Computed values

Q: What does DFT (r2SCAN) give for AgSbP2Se6 (P-31c)?
A: The ρ_calc is 4.72 g/cm³, the energy above the convex hull of competing phases is -12 meV atom⁻¹ and the E_coh is 2.93 eV atom⁻¹.